[WC] C15 HfV2 (Fd-3m) (remark: doubtful: it includes the strain energy of another functional's geometry): formation energy = 0.03 eV/atom
[r2SCAN] NbWTa2S3Te3Se2 (P3m1), 2 + 2 superlattice (remark: doubtful: it includes the strain energy of another functional's geometry): formation energy = -0.70 eV/atom
[EAM (force field)] Au2Ag2Pt (#13), 2 + 2 superlattice: volume = 16.3 Å³/atom
[Tersoff (force field)] ordered Si0.5Ge0.5 (#51), 2 + 2 superlattice: volume = 21.3 Å³/atom
[PBE] ordered Sr0.5Ca0.5H2 (#123), 1 + 1 superlattice: bulk modulus = 39 GPa
[optB86b-vdW] PbSnSi4Ge6 (#25), 2 + 2 superlattice (remark: doubtful: it includes the strain energy of another functional's geometry): formation energy = 0.12 eV/atom
[LDA] MoSeTe, atomically thin sheet: computed smallest direct gap = 1.387 eV
[PBEsol] Ga3PAsSb (#8): electron effective mass = 0.04 m_e
[HSE06@PBE] PbHgCs2F6 (#123), 1 + 1 superlattice: computed band gap = 1.76 eV
[rVV10] SnGeSeS (#6): electron effective mass = 0.31 m_e
[PBE] AgPd (Pmmn), 2 + 2 superlattice: mean distance from Pd to its 12 nearest neighbours = 2.847 Å
[HSE06] Mo2SSe2Te (#6): computed band gap = 1.11 eV
[TPSS] bismuth selenide, atomically thin sheet, two layers, turned 180°, Se over Bi: electron affinity = 5.05 eV
[LAK] Ag2AlGaTe4 (P3m1), 2 + 2 superlattice: computed band gap = 0.00 eV
[LAK] Ni2SnBi (P-6m2), 3 + 3 superlattice: density of states within about 0.4 eV of the Fermi level = 0.516 states/eV per atom
[PET-OMAD-S+D3(BJ) (machine-learned potential)] WSTe, atomically thin sheet, two layers, parallel, S over W: binding energy of the two layers = 1.055 J/m²
[PBE] NbTaTi2Si2Ge2 (#25), 2 + 2 superlattice: volume = 16.1 Å³/atom
[rev-vdW-DF2] In2GaSe4, sheet, two layers, turned 180°, Se over Se (remark: doubtful): work function = 4.37 eV
[Stillinger-Weber (force field)] ordered HgTe0.5Se0.5 (#156): volume = 30.8 Å³/atom
[r2SCAN] ordered PbGe0.5Sn0.5 (#156): volume = 35.1 Å³/atom
[PBE] PdCs2C2 (#164): formation energy = -0.03 eV/atom
[PBE+D3(BJ)] Sb2SSeTe, atomically thin sheet, two layers, turned 180°, Te over Sb (remark: doubtful): ionization potential = 5.82 eV
[HSEsol] gallium selenide, atomically thin sheet, two layers, turned 180°, Se over a hollow: ionization potential = 5.95 eV
[r2SCAN+SOC] Mg3Sb2P4 (#215): density of states within about 0.4 eV of the Fermi level = 0.225 states/eV per atom